At the r2SCAN level, an O atom (bonded to 2 In and 1 Ga; 2.84 Å from the defect) at interstitial H (charge +1; as a hydroxyl; nearest metals In at 2.3 Å, Ga at 2.4 Å, Ga at 2.7 Å, In at 3.0 Å and In at 3.2 Å) in amorphous In-Ga mixed oxide with a molar In-to-Ga ratio of 2:1 (remark: not checked against measurements; a learned potential made the glass; without the cell's charged background, about 0.2 eV higher per unit of positive charge; with the core hole its sign may differ) shows an initial-state O 1s core-level binding energy shift relative to the O average in the defect-free film of -0.61 eV and an initial-state chemical shift of the O 1s XPS binding energy from the same atom's defect-free value of -0.01 eV.